First-principles data

the LaPdSi (100) surface (No. 109) (slab thickness = 8.5 Å) was studied in PET-OMAD-S (machine-learned potential), where its γ_surf equals 1.1 J/m^2. the InRu4Sc5 (101) surface (No. 123) (slab thickness = 12.6 Å) was studied in HISS (remark: doubtful: it includes the strain energy of another functional's geometry), where its γ_surf equals 2.1 J/m^2. Within GGA-PBEsol, the CuRu4Zr5 (101) surface (No. 123) (slab thickness = 12.6 Å) is found to have a γ_surf of 2.6 J/m^2. Within SevenNet-0 (machine-learned potential), the Al2Ni2Sc (100) surface (No. 129) (slab thickness = 3.8 Å) is found to have a γ_surf of 1.4 J/m^2. the Al2Au7Mg (110) surface (No. 139) (slab thickness = 8.5 Å) was studied in GGA-PBEsol, where its γ_surf equals 1.1 J/m^2. the Ag3In3Zn (0001) surface (No. 194) (slab thickness = 6.7 Å) was studied in HSE (remark: doubtful: it includes the strain energy of another functional's geometry), where its γ_surf equals 0.7 J/m^2. the Cd3Se2Te (010) surface (No. 44) (slab thickness = 19.8 Å) was studied in bond-order (force field), where its γ_surf equals 0.7 J/m^2. Within LDA, the (100) surface of YTiNbIr2 (I-4m2) (6.5 Å film) (remark: doubtful: it includes the strain energy of another functional's geometry) is found to have a γ_surf of 2.2 J/m^2. The (100) surface of MgCd2S2Se (Imm2) (6.2 Å film) was studied in LDA (remark: doubtful: it includes the strain energy of another functional's geometry), where its γ_surf equals 0.6 J/m^2. Within WC, the BaCaPt (101) surface (No. 129) (slab thickness = 12.2 Å) (remark: doubtful: it includes the strain energy of another functional's geometry) is found to have a γ_surf of 0.7 J/m^2. Within GGA-PBEsol, the BeTe4Zn3 (100) surface (No. 121) (slab thickness = 8.9 Å) is found to have a γ_surf of 0.9 J/m^2. Within SevenNet-l3i5 (machine-learned potential), the CoNi2Ru (10-10) surface (No. 166) (slab thickness = 6.6 Å) is found to have a γ_surf of 2.3 J/m^2. The (110) surface of GeTe2 (I-42d) (12.3 Å film) was studied in PET-OMAD-S+D3(BJ) (machine-learned potential), where its γ_surf equals 0.5 J/m^2. Within optB88-vdW, the Cu3Pt4Sn (100) surface (No. 139) (slab thickness = 10.0 Å) (remark: doubtful: it includes the strain energy of another functional's geometry) is found to have a γ_surf of 1.7 J/m^2. The (010) surface of MgCu2SiSe3Te (Cm) (4.1 Å film) was studied in PET-OMat-S (machine-learned potential), where its γ_surf equals 0.4 J/m^2. The (110) surface of Sc3ZnAl2 (P4/mmm) (4.6 Å film) was studied in GGA-PBEsol (remark: doubtful: the cells may differ in a second way, such as a distortion that only some of them made, so their differences needn't come from the stated change), where its γ_surf equals 1.4 J/m^2. Within r²SCAN, the GeRuSi (001) surface (No. 129) (slab thickness = 16.1 Å) is found to have a γ_surf of 1.2 J/m^2. Within r2SCAN+D4, the ordered Cd0.8Zn0.2Te (100) surface (No. 82) (slab thickness = 15.2 Å) (remark: doubtful: it includes the strain energy of another functional's geometry) is found to have a γ_surf of 0.6 J/m^2. the Cd2Hg2STe3 (11-20) surface (No. 160) (slab thickness = 6.7 Å) was studied in PBEsol+D3(BJ) (remark: doubtful: it includes the strain energy of another functional's geometry), where its γ_surf equals 0.5 J/m^2. Within r²SCAN, the Cd3Mg2S3Se2 (100) surface (No. 44) (slab thickness = 8.3 Å) is found to have a γ_surf of 0.5 J/m^2. the BiGaZn (110) surface (No. 216) (slab thickness = 4.6 Å) was studied in r²SCAN, where its γ_surf equals 0.4 J/m^2. the La2O6SnSr (001) surface (No. 14) (slab thickness = 9.0 Å) was studied in HSE, where its γ_surf equals 0.9 J/m^2. the Ca2CuPd2 (100) surface (No. 71) (slab thickness = 4.2 Å) was studied in GGA-PBEsol, where its γ_surf equals 1.1 J/m^2. the Pd2RhV2 (110) surface (No. 139) (slab thickness = 3.8 Å) was studied in GGA-PBEsol, where its γ_surf equals 2.5 J/m^2. Within r2SCAN+D3(BJ)-ATM, the ordered Mg0.5Cd0.5S (11-20) surface (No. 160) (slab thickness = 6.1 Å) is found to have a γ_surf of 0.7 J/m^2. Within r²SCAN, the (11-20) surface of B2NP (R3m) (5.8 Å film) is found to have a γ_surf of -0.5 J/m^2. Within rigid-ion Morse (force field), the orthorhombic calcium metagermanate perovskite (100) surface (slab thickness = 5.3 Å) is found to have a γ_surf of 1.6 J/m^2. Within PET-OMat-S (machine-learned potential), the (0001) surface of Sm2O3 (P-3m1) (11.5 Å film) is found to have a γ_surf of 0.8 J/m^2. Within r2SCAN+SOC, the Hf2Zr7 (10-10) surface (No. 189) (slab thickness = 7.5 Å) (remark: doubtful: it includes the strain energy of another functional's geometry) is found to have a γ_surf of 1.9 J/m^2. Within PET-OMat-S (machine-learned potential), the Si2Ta2V (100) surface (No. 127) (slab thickness = 6.4 Å) is found to have a γ_surf of 2.5 J/m^2. Within LDA, the Mg4SbSn (101) surface (No. 123) (slab thickness = 15.7 Å) (remark: doubtful: it includes the strain energy of another functional's geometry) is found to have a γ_surf of 0.5 J/m^2. The (010) face of lapieite (CuNiS3Sb) (slab thickness = 11.1 Å) was studied in HSE, where its γ_surf equals 0.6 J/m^2.